DFT results

SOGGA11 predicts that LiSrHfNbO6 (F-43m, no. 216) has a lowest zone-centre optic mode frequency (negative when imaginary) of -157.2 cm^-1, a one-third of the trace of the high-frequency dielectric tensor of 4.880, a directionally averaged long-wavelength refractive index of 2.209 and an optical anisotropy Δn (n_e − n_o) of 0.000.
vdW-DF2 gives PdNiSn (P4/nmm, no. 129) a lowest zone-centre optic mode frequency (negative when imaginary) of 43.35 cm^-1.
PET-OMat-S (machine-learned potential) predicts that Na2LaScTe4 (P2/m, no. 10) has a lowest zone-centre optic mode frequency (negative when imaginary) of 46.77 cm^-1.
PET-OMat-S (machine-learned potential) gives SrZnBiSb (I4/mmm, no. 139) a lowest zone-centre optic mode frequency (negative when imaginary) of -62.99 cm^-1.